Computed values

Ge2Sn in No. 164; r²SCAN; density of states within about 0.2 eV of the Fermi level: 0.048 states/eV per atom
TaAsCl in R3m, +3.6% shear strain between [1-100] and [0001]; LDA; density of states within about 0.2 eV of the Fermi level: 0.549 states/eV per atom; mean Fermi velocity: 3.577 10⁵ m/s
NbCrSi in P-62m, +1.6% uniaxial strain along [11-20]; GGA-PBE; density of states within about 0.2 eV of the Fermi level: 0.546 states/eV per atom; energy relative to the unstrained cell: 2.744 meV/atom; uniaxial stress, positive in tension: 4.130 GPa
Pt3NiSi4 in No. 6, -1.5% (001) biaxial strain; GGA-PBE; density of states within about 0.2 eV of the Fermi level: 0.310 states/eV per atom; energy relative to the unstrained cell: 5.620 meV/atom; mean in-plane stress, positive in tension: -4.060 GPa
Hf4Al2CN in No. 164, -1.6% (0001) biaxial strain; GGA-PBE; density of states within about 0.2 eV of the Fermi level: 0.347 states/eV per atom; energy relative to the unstrained cell: 7.273 meV/atom; mean in-plane stress, positive in tension: -4.624 GPa
AlW7 in No. 65; optB88-vdW; density of states within about 0.2 eV of the Fermi level: 0.485 states/eV per atom
TaW3Si3Ge in No. 25; GGA-PBEsol; density of states within about 0.2 eV of the Fermi level: 0.555 states/eV per atom
Sb2S2Te in I4/mmm, at 3 GPa; GGA-PBE (remark: doubtful); density of states within about 0.2 eV of the Fermi level: 0.123 states/eV per atom
body-centered cubic tantalum metal, under uniaxial strain of +2.4% in the [110] direction, other dimensions fixed; MS2; density of states within about 0.2 eV of the Fermi level: 1.375 states/eV per atom; mean Fermi velocity: 5.752 10⁵ m/s
TiHfCN in No. 123, +1% (001) biaxial strain; MS2; density of states within about 0.2 eV of the Fermi level: 0.272 states/eV per atom; mean Fermi velocity: 7.174 10⁵ m/s; energy relative to the unstrained cell: 4.297 meV/atom; mean in-plane stress, positive in tension: 6.519 GPa
Pd3Bi2S2 in R-3m; LAK; density of states within about 0.2 eV of the Fermi level: 0.399 states/eV per atom
AuCuCd4Sn4 in No. 5; GGA-PBE; density of states within about 0.2 eV of the Fermi level: 0.452 states/eV per atom